Simulation summary

Q: What does DFT (r2SCAN) give for Mg$_{2}$PdIn [No. 123]?
A: The ⟨V$_{Bader}$⟩(Mg) is 6.4 Å³, the ⟨V$_{Bader}$⟩(Pd) is 30.2 Å³ and the ⟨V$_{Bader}$⟩(In) is 33.0 Å³.

Q: What does DFT (r2SCAN) give for TiNbN2 [P4/mmm] (remark: metallic, and in good metals electrons carry most of the heat)?
A: The bulk-to-shear modulus ratio is 1.80, the compressional wave velocity is 8.86 km s⁻¹, the v$_{t}$ is 5.00 km s⁻¹, the average acoustic velocity is 5.57 km s⁻¹, the Debye temperature T$_{D}$ is 765 K and the minimum lattice contribution to the thermal conductivity is 2.2 W/m·K.

Task: estimate the DFT (r2SCAN) result for Mg2Zr2Ag [I4/mmm].
Answer: cell volume per atom 21.1 Å^3/atom

Q: What does DFT (r2SCAN) give for Ta$_{3}$V$_{8}$Mo [No. 156]?
A: The imaginary part of the interband dielectric function at 3 eV is 20 and the imaginary part of the interband dielectric function at 5 eV is 16.

Q: What does DFT (r2SCAN) give for CoNi$_{15}$ [No. 123]?
A: The ⟨q$_{Bader}$⟩(Co) is 0.21 e and the ⟨q$_{Bader}$⟩(Ni) is -0.01 e.

Q: What does DFT (r2SCAN) give for Mg$_{5}$TiPt$_{6}$ [No. 71]?
A: The N(E$_{F}$) is 0.28 per eV per atom.

Q: What does DFT (r2SCAN) give for tetragonal pentatantalum trisilicide?
A: The modulus of rigidity is 146 GPa, the modulus of elasticity in tension is 361 GPa, the Poisson ratio (ν) is 0.24, the theoretical density is 13 g/cm³, the inverse volume compressibility is 230 GPa and the A$_{U}$ is 0.04.
Experimentally, it has a density of 13.06 g/cm³ (X-ray).

Task: estimate the r2SCAN+rVV10 result for C$_{13}$H$_{11}$ClN$_{2}$O$_{2}$ [No. 2].
Answer: calculated band gap 3.38 eV

Task: estimate the r2SCAN+rVV10 shifted to the HSE06 gap result for disulfur dibromide (S$_{2}$Br$_{2}$) [No. 41].
Answer: direct optical absorption onset E$_{onset}$ at 1 μm⁻¹ 3.08 eV, calculated absorption onset relative to the band gap 0.20 eV, direct optical absorption onset E$_{onset}$ at 10 μm⁻¹ 3.12 eV, linear absorption coefficient (direct transitions, 589 nm) 0.00 per μm and ideal solar cell efficiency for a 0.5 μm thick absorber with direct absorption only 3.4 %

Q: What does r2SCAN+rVV10 give for La4Bi2AsS [Imma]?
A: The NN La–As separation is 3.07 Å, the NN La–S separation is 3.07 Å and the NN La–Bi separation is 3.25 Å.

Q: What does DFT (r2SCAN) give for In2GaF6 [C2/m]?
A: The per-atom electron population of the occupied Ga(4p) states is 0.6, the DOS-weighted average of E − E$_{F}$ over occupied Ga 4p states is -7.01 eV, the per-atom electron population of the occupied F(2p) states is 5.5 and the DOS-weighted average of E − E$_{F}$ over occupied F 2p states is -5.71 eV.

Q: What does DFT (r2SCAN) give for NiAu$_{4}$Zn$_{3}$ [No. 123]?
A: The 400–700 nm absorption cross section per volume of a sphere in water in the small-particle limit is 20 μm²/μm³ and the 700–1350 nm absorption cross section per volume of a sphere in water in the small-particle limit is 2.7 μm²/μm³.

Q: What does r2SCAN+U give for MnRh2IrO8 [Cmmm]?
A: The NN Mn–O separation is 1.90 Å, the NN Ir–O separation is 1.91 Å and the NN Rh–O separation is 1.97 Å.

Task: estimate the r2SCAN shifted to the HSE06 gap result for NH$_{4}$ZnBP$_{2}$O$_{8}$ [No. 2].
Answer: refractive index at 589 nm in a direction 31° from the a axis 1.56, 589 nm refractive index for polarization 55° off the c-axis 1.56 and RI at 589 nm (vibration direction 25° from b) 1.57

Task: estimate the DFT (r2SCAN) result for NpAl$_{4}$ [No. 74].
Answer: maximum ρλ over the transport axes 43.2 ×10⁻¹⁶ Ω m²

Task: estimate the r2SCAN+rVV10 result for Ag$_{2}$Sn$_{2}$Te$_{3}$ [No. 14] (remark: metallic, and in good metals electrons carry most of the heat).
Answer: bulk-to-shear modulus ratio 3.37, compressional wave velocity 2.68 km s⁻¹, v$_{t}$ 1.24 km s⁻¹, average acoustic velocity 1.39 km s⁻¹, Debye temperature T$_{D}$ 135 K and minimum lattice contribution to the thermal conductivity 0.30 W/m·K

Task: estimate the DFT (r2SCAN) result for Ca2CdOsO6 [R3].
Answer: electronic density of states N(E$_{F}$) with SO coupling 0.36 per eV per atom

Q: What does DFT (r2SCAN) give for Sc3MgAu4 [R-3m]?
A: The ⟨q$_{Bader}$⟩(Sc) is 1.66 e, the ⟨q$_{Bader}$⟩(Mg) is 1.58 e and the ⟨q$_{Bader}$⟩(Au) is -1.64 e.

Task: estimate the r2SCAN shifted to the HSE06 gap result for Rb3Mg2SnF9 [P-3m1].
Answer: direct optical absorption onset E$_{onset}$ at 1 μm⁻¹ 5.65 eV, calculated absorption onset relative to the band gap 0.06 eV, direct optical absorption onset E$_{onset}$ at 10 μm⁻¹ 5.65 eV, linear absorption coefficient (direct transitions, 589 nm) 0.00 per μm and ideal solar cell efficiency for a 0.5 μm thick absorber with direct absorption only 0.0 %

Q: What does r2SCAN+rVV10 give for In$_{4}$Bi$_{5}$ [No. 12]?
A: The imaginary part of the interband dielectric function at 3 eV is 3.3 and the imaginary part of the interband dielectric function at 5 eV is 2.0.

Task: estimate the DFT (r2SCAN) result for Sc$_{5}$RuAu$_{4}$ [No. 123].
Answer: width of the photon-energy range with hyperbolic dispersion 0.00 eV and avg. Im ε$_{inter}$ for λ from 800 to 2500 nm 19

Task: estimate the DFT (r2SCAN) result for La$_{3}$Ni$_{2}$Ir$_{7}$ [No. 166].
Answer: real part of the dielectric constant at a wavelength of 633 nm -9.7 and absorptive part ε$_{2}$ of the complex permittivity for 633 nm light 33

Task: estimate the DFT (r2SCAN) result for ordered Ta$_{0.5}$Nb$_{0.5}$Al$_{3}$ [No. 123].
Answer: Ta 5d contribution to N(E$_{F}$) in states per eV per Ta atom 0.45, Nb 4d contribution to N(E$_{F}$) in states per eV per Nb atom 0.50 and Al 3p contribution to N(E$_{F}$) in states per eV per Al atom 0.024

Q: What does DFT (r2SCAN) give for Sc4Co3Ga [P4/mmm]?
A: The ⟨q$_{Bader}$⟩(Sc) is 1.44 e, the ⟨q$_{Bader}$⟩(Co) is -1.42 e and the ⟨q$_{Bader}$⟩(Ga) is -1.50 e.

Task: estimate the DFT (r2SCAN) result for LiZn$_{4}$P$_{3}$ [No. 166].
Answer: electric field gradient V$_{zz}$ at Li 0.008 ×10²¹ V/m², asymmetry parameter of the electric field gradient at Li 0.00, absolute value of the nuclear quadrupole coupling constant of lithium 0.0075 MHz and highest-frequency Li NQR line 0.0037 MHz

Task: estimate the DFT (r2SCAN) result for Co$_{5}$Si$_{3}$ [No. 193].
Answer: modulus of rigidity 88.4 GPa, modulus of elasticity in tension 231 GPa, Poisson ratio (ν) 0.31, theoretical density 7.20 g/cm³, inverse volume compressibility 197 GPa and A$_{U}$ 0.20

Task: estimate the DFT (r2SCAN) result for TaNb3Ga2 [Cmmm].
Answer: absolute value of the nuclear quadrupole coupling constant of gallium 7.53 MHz and highest-frequency Ga NQR line 3.77 MHz

Task: estimate the DFT (r2SCAN) result for Cr$_{5}$Fe [No. 65].
Answer: heat of formation 0.14 eV per atom

Task: estimate the DFT (r2SCAN) result for LaTiAsO$_{2}$ [No. 63].
Answer: C11 201 GPa, C12 81.3 GPa, C13 104 GPa, C22 270 GPa, C23 74.2 GPa and C33 203 GPa

Q: What does DFT (r2SCAN) give for AsPO$_{5}$ [No. 15]?
A: The m$_{e}$* (DOS) is 0.80 m_e, the conduction-band effective DOS at 300 K is 1.8e+19 cm⁻³, the spacing of the two lowest CBs is 2.18 eV, the m$_{h}$* is 3.8 m_e, the hole DOS mass m$_{dh}$ is 4.7 m_e and the effective density of states in the valence band at 300 K is 2.6e+20 cm⁻³.

Task: estimate the hybrid DFT (HSE06) result for NiAlTe [No. 160].
Answer: calculated E$_{gap}$ with SO coupling 0.00 eV

Task: estimate the r2SCAN+rVV10 result for Ba$_{4}$Se$_{2}$BrCl [No. 10].
Answer: imaginary part of the interband dielectric function at 0.5 eV 2.0, imaginary part of the interband dielectric function at 0.75 eV 1.0, imaginary part of the interband dielectric function at 1 eV 0.47, imaginary part of the interband dielectric function at 1.25 eV 0.33, imaginary part of the interband dielectric function at 1.5 eV 0.33 and imaginary part of the interband dielectric function at 2 eV 0.34